* Ag2PdSn (Pmmn, orthorhombic), (100) facet, 7.0 Å thick film: DFT-r2SCAN density of states within about 0.2 eV of the Fermi level 0.399 states/eV per atom
* Pb4Te3S (Pm-3m, cubic): MACE-MPA-0 (machine-learned potential) (remark: doubtful: the cell and its end members may not have kept one structure) energy of mixing from PbTe and PbS in the Fm-3m structure 52.34 meV/atom
* In4Ga3As7 (Cm, monoclinic): DFT-PBEsol lattice constant a 7.233 Å, lattice constant b 4.174 Å, lattice constant c 24.09 Å
* Si3GeSn2 (Imm2, orthorhombic), (100) facet, 4.1 Å thick hydrogen-passivated film: DFT (LDA) electron affinity 3.67 eV